Crystal  Space group  Functional  Remark  Result  expt.
Ba2SrTi3O9  P3m1  MACE-MPA-0 (machine-learned potential)  -  shear modulus (VRH average) 54.04 GPa; VRH Young's modulus 139.7 GPa; elastic stiffness coefficient c11 246.8 GPa; elastic stiffness coefficient c12 73.14 GPa; elastic stiffness coefficient c13 37.56 GPa; elastic stiffness coefficient c33 223.5 GPa  -
Al1 C1 Hf1 Zr1  P-3m1, trigonal  MACE-MPA-0 (machine-learned potential)  -  shear modulus (VRH average) 86.55 GPa; VRH Young's modulus 214.4 GPa; elastic stiffness coefficient c11 244.5 GPa; elastic stiffness coefficient c12 79.23 GPa; elastic stiffness coefficient c13 79.70 GPa; elastic stiffness coefficient c33 264.6 GPa  -
Ru1 Sn1  Pm-3m, cubic  r²SCAN  -  shear modulus (VRH average) 66.31 GPa; VRH Young's modulus 178.4 GPa; elastic stiffness coefficient c11 326.4 GPa; elastic stiffness coefficient c12 124.5 GPa; elastic stiffness coefficient c44 49.74 GPa; polycrystalline Poisson's ratio ν (Hill average) 0.345  -
Ag1 Cl3 Mg1  P-31m, trigonal  GGA-PBEsol  -  shear modulus (VRH average) 6.24 GPa; VRH Young's modulus 17.22 GPa; elastic stiffness coefficient c11 60.38 GPa; elastic stiffness coefficient c12 30.75 GPa; elastic stiffness coefficient c13 10.48 GPa  -
Ge4 Si3 Sn5  P3m1, trigonal  GFN1-xTB (tight binding)  -  shear modulus (VRH average) 18.25 GPa; VRH Young's modulus 49.59 GPa; elastic stiffness coefficient c11 77.05 GPa; elastic stiffness coefficient c12 47.08 GPa; elastic stiffness coefficient c13 42.13 GPa; elastic stiffness coefficient c33 114.0 GPa  -
ordered Hf0.5Ti0.5Ag  P4mm, tetragonal  MACE-MPA-0 (machine-learned potential)  -  shear modulus (VRH average) 49.78 GPa; VRH Young's modulus 132.2 GPa; elastic stiffness coefficient c11 174.4 GPa; elastic stiffness coefficient c12 115.5 GPa; elastic stiffness coefficient c13 112.2 GPa; elastic stiffness coefficient c33 135.6 GPa  -
Cs2 Hg1 Te2  I4/mmm, tetragonal  MACE-MPA-0 (machine-learned potential)  doubtful: it relaxed to a cell whose proportions differ from the given one's by over 8%  shear modulus (VRH average) 4.26 GPa; VRH Young's modulus 10.87 GPa; elastic stiffness coefficient c11 17.06 GPa; elastic stiffness coefficient c12 10.72 GPa; elastic stiffness coefficient c13 3.56 GPa; elastic stiffness coefficient c33 9.75 GPa  -
Li2InAlSe4  I-42m  PET-MAD-S 1.6 (machine-learned potential)  -  shear modulus (VRH average) 17.87 GPa; VRH Young's modulus 46.32 GPa; elastic stiffness coefficient c11 57.58 GPa; elastic stiffness coefficient c12 38.06 GPa; elastic stiffness coefficient c13 27.43 GPa; elastic stiffness coefficient c33 45.95 GPa  -
Mg2PbSiSb4  I-4  PET-OMat-S (machine-learned potential)  -  shear modulus (VRH average) 14.88 GPa; VRH Young's modulus 39.29 GPa; elastic stiffness coefficient c11 48.91 GPa; elastic stiffness coefficient c12 30.92 GPa; elastic stiffness coefficient c13 29.96 GPa; elastic stiffness coefficient c33 48.15 GPa  -
In2 N1 V2  R-3m, rhombohedral  MACE-MPA-0 (machine-learned potential)  doubtful: the cell is unstable against strain in DFT  shear modulus (VRH average) 39.38 GPa; VRH Young's modulus 103.7 GPa; elastic stiffness coefficient c11 151.2 GPa; elastic stiffness coefficient c12 69.91 GPa; elastic stiffness coefficient c13 55.05 GPa; elastic stiffness coefficient c33 188.1 GPa  -
Au1 La1 Se2  Pnnm, orthorhombic  PET-OMat-S (machine-learned potential)  -  shear modulus (VRH average) 12.82 GPa; VRH Young's modulus 34.72 GPa; polycrystalline Poisson's ratio ν (Hill average) 0.355; polycrystalline longitudinal sound velocity 2.844 km/s; transverse sound velocity vt of the polycrystalline aggregate 1.349 km/s; elastic Debye temperature θD 146.9 K  -
Co1 O3 Ta1  R-3, rhombohedral  GGA-PBEsol  -  shear modulus (VRH average) 38.95 GPa; VRH Young's modulus 108.2 GPa; elastic stiffness coefficient c11 252.4 GPa; elastic stiffness coefficient c12 177.2 GPa; elastic stiffness coefficient c13 119.0 GPa; elastic stiffness coefficient c33 177.0 GPa  -
As2 Ca1 Os2  I4/mmm, tetragonal  PET-OMat-S (machine-learned potential)  -  shear modulus (VRH average) 47.29 GPa; VRH Young's modulus 118.8 GPa; elastic stiffness coefficient c11 211.1 GPa; elastic stiffness coefficient c12 71.00 GPa; elastic stiffness coefficient c13 49.26 GPa; elastic stiffness coefficient c33 75.62 GPa  -
Al1 O4 Sb1  I-4, tetragonal  GGA-PBEsol  -  shear modulus (VRH average) 11.98 GPa; VRH Young's modulus 29.22 GPa; elastic stiffness coefficient c11 42.81 GPa; elastic stiffness coefficient c12 -6.58 GPa; elastic stiffness coefficient c13 13.35 GPa  -
Cd1 Mg1 S7 Zn5  Cm, monoclinic  MACE-MPA-0 (machine-learned potential)  -  shear modulus (VRH average) 26.22 GPa; VRH Young's modulus 69.31 GPa; polycrystalline Poisson's ratio ν (Hill average) 0.322; polycrystalline longitudinal sound velocity 5.113 km/s; transverse sound velocity vt of the polycrystalline aggregate 2.621 km/s; elastic Debye temperature θD 314.9 K  -
Rb2MgI4  I4/mmm  PET-MAD-S 1.6 (machine-learned potential)  -  shear modulus (VRH average) 6.81 GPa; VRH Young's modulus 17.41 GPa; elastic stiffness coefficient c11 25.05 GPa; elastic stiffness coefficient c12 5.15 GPa; elastic stiffness coefficient c13 8.33 GPa; elastic stiffness coefficient c33 24.44 GPa  -
Cu1 In2 Pd5  I4/mmm, tetragonal  GGA-PBEsol  -  shear modulus (VRH average) 58.04 GPa; VRH Young's modulus 156.1 GPa; elastic stiffness coefficient c11 249.5 GPa; elastic stiffness coefficient c12 101.4 GPa; elastic stiffness coefficient c13 149.5 GPa; elastic stiffness coefficient c33 208.2 GPa  -
ordered Mg0.75Cd0.25Se  P-43m, cubic  PET-OMAD-S (machine-learned potential)  -  shear modulus (VRH average) 12.30 GPa; VRH Young's modulus 33.93 GPa; maximum zone-centre phonon frequency ω_max of the modelled cell 288.3 1/cm; MgSe–CdSe mixing energy (F-43m endmembers as reference) 2.000 meV atom⁻¹; polycrystalline Poisson's ratio ν (Hill average) 0.379; polycrystalline longitudinal sound velocity 4.018 km/s  -
theta-Al2O3  C2/m  r²SCAN  -  shear modulus (VRH average) 115.4 GPa; VRH Young's modulus 292.1 GPa; maximum zone-centre phonon frequency ω_max of the modelled cell 848.1 1/cm; polycrystalline Poisson's ratio ν (Hill average) 0.265; polycrystalline longitudinal sound velocity 9.989 km/s; transverse sound velocity vt of the polycrystalline aggregate 5.646 km/s  Al2O3 (phase not stated): shear modulus = 163.4 GPa, Young's modulus = 379 GPa (fibre), Poisson's ratio = 0.22 (ceramic, 99.5% pure), longitudinal speed of sound = 10.88 km/s (polycrystal, 194.65 K, ultrasonic), transverse speed of sound = 6.4025 km/s (polycrystal, 194.65 K, ultrasonic)
Ga1 N4 P1 Zn2  I-4, tetragonal  PET-MAD-S 1.6 (machine-learned potential)  -  shear modulus (VRH average) 107.6 GPa; VRH Young's modulus 271.3 GPa; elastic stiffness coefficient c11 282.2 GPa; elastic stiffness coefficient c12 134.7 GPa; elastic stiffness coefficient c13 149.0 GPa; elastic stiffness coefficient c33 270.0 GPa  -
Al1 Ga3 In2 Sb6  P3m1, trigonal  GGA-PBEsol  -  shear modulus (VRH average) 24.36 GPa; VRH Young's modulus 62.22 GPa; elastic stiffness coefficient c11 81.51 GPa; elastic stiffness coefficient c12 33.61 GPa; elastic stiffness coefficient c13 22.84 GPa; elastic stiffness coefficient c33 97.33 GPa  -
Ag1 F6 Te1  Fm-3m, cubic  SevenNet-0 (machine-learned potential)  -  shear modulus (VRH average) 9.69 GPa; VRH Young's modulus 26.46 GPa; elastic stiffness coefficient c11 63.81 GPa; elastic stiffness coefficient c12 17.12 GPa; elastic stiffness coefficient c44 4.87 GPa; polycrystalline Poisson's ratio ν (Hill average) 0.365  -
ordered Mg0.25Hg0.5Zn0.25Te0.25S0.75  Cm, monoclinic  GGA-PBEsol  -  shear modulus (VRH average) 17.71 GPa; VRH Young's modulus 48.09 GPa; maximum zone-centre phonon frequency ω_max of the modelled cell 332.6 1/cm; MgHg2ZnS4–MgHg2ZnTe4 mixing energy (I-42m endmembers as reference) 21.39 meV atom⁻¹; polycrystalline Poisson's ratio ν (Hill average) 0.358; polycrystalline longitudinal sound velocity 3.674 km/s  -
Ni1 Rh1 Y1  Imma, orthorhombic  PET-OMat-S (machine-learned potential)  -  shear modulus (VRH average) 49.67 GPa; VRH Young's modulus 132.2 GPa; polycrystalline Poisson's ratio ν (Hill average) 0.331; polycrystalline longitudinal sound velocity 4.850 km/s; transverse sound velocity vt of the polycrystalline aggregate 2.438 km/s; elastic Debye temperature θD 319.1 K  -
Mo2 Ta1 W2  I4/mmm, tetragonal  MACE-MPA-0 (machine-learned potential)  -  shear modulus (VRH average) 121.7 GPa; VRH Young's modulus 325.2 GPa; elastic stiffness coefficient c11 543.6 GPa; elastic stiffness coefficient c12 224.9 GPa; elastic stiffness coefficient c13 222.2 GPa; elastic stiffness coefficient c33 545.2 GPa  -
ordered Rb2Sn1.5Ge0.5SbBi  Cm, monoclinic  r²SCAN  -  shear modulus (VRH average) 13.70 GPa; VRH Young's modulus 34.31 GPa; maximum zone-centre phonon frequency ω_max of the modelled cell 189.2 1/cm; Rb2Sn2SbBi–Rb2Ge2SbBi mixing energy (P3m1 endmembers as reference) 9.557 meV atom⁻¹; polycrystalline Poisson's ratio ν (Hill average) 0.252; polycrystalline longitudinal sound velocity 2.850 km/s  -
ordered ScSb0.5As0.5  P4/mmm, tetragonal  PET-OMAD-S (machine-learned potential)  -  shear modulus (VRH average) 42.26 GPa; VRH Young's modulus 106.9 GPa; maximum zone-centre phonon frequency ω_max of the modelled cell 268.1 1/cm; ScSb–ScAs mixing energy (Fm-3m endmembers as reference) 61.38 meV atom⁻¹; polycrystalline Poisson's ratio ν (Hill average) 0.265; polycrystalline longitudinal sound velocity 4.965 km/s  -
ordered Mg0.5Cd0.5SnO3  Pm, monoclinic  GGA-PBEsol  -  shear modulus (VRH average) 36.88 GPa; VRH Young's modulus 99.35 GPa; maximum zone-centre phonon frequency ω_max of the modelled cell 669.9 1/cm; CdSnO3–MgSnO3 mixing energy (P21/m endmembers as reference) 13.46 meV atom⁻¹; polycrystalline Poisson's ratio ν (Hill average) 0.347; polycrystalline longitudinal sound velocity 5.333 km/s  -
Br1 Cl1 F8 Li2  P-4, tetragonal  PET-MAD-S 1.6 (machine-learned potential)  doubtful: it relaxed to a cell whose proportions differ from the given one's by over 8%  shear modulus (VRH average) 8.88 GPa; VRH Young's modulus 22.79 GPa; maximum zone-centre phonon frequency ω_max of the modelled cell 560.5 1/cm; polycrystalline Poisson's ratio ν (Hill average) 0.283; polycrystalline longitudinal sound velocity 3.307 km/s; transverse sound velocity vt of the polycrystalline aggregate 1.818 km/s  -
ordered Sr0.5Ca0.5S  R-3m, rhombohedral  PET-OMat-S (machine-learned potential)  -  shear modulus (VRH average) 35.31 GPa; VRH Young's modulus 86.48 GPa; elastic stiffness coefficient c11 95.91 GPa; elastic stiffness coefficient c12 27.99 GPa; elastic stiffness coefficient c13 32.58 GPa; elastic stiffness coefficient c33 92.97 GPa  -
C3 Hf1 N3 Zr5  P3m1, trigonal  MACE-MPA-0 (machine-learned potential)  -  shear modulus (VRH average) 131.2 GPa; VRH Young's modulus 329.8 GPa; elastic stiffness coefficient c11 432.1 GPa; elastic stiffness coefficient c12 134.5 GPa; elastic stiffness coefficient c13 110.4 GPa; elastic stiffness coefficient c33 457.1 GPa  -
Au5 Ni1 Pd2  C222, orthorhombic  EAM (force field)  -  shear modulus (VRH average) 36.04 GPa; VRH Young's modulus 101.0 GPa; maximum zone-centre phonon frequency ω_max of the modelled cell 164.8 1/cm; Ni3Pd–Au3Pd mixing energy (I4/mmm endmembers as reference) -5.428 meV atom⁻¹; polycrystalline Poisson's ratio ν (Hill average) 0.402; polycrystalline longitudinal sound velocity 3.643 km/s  -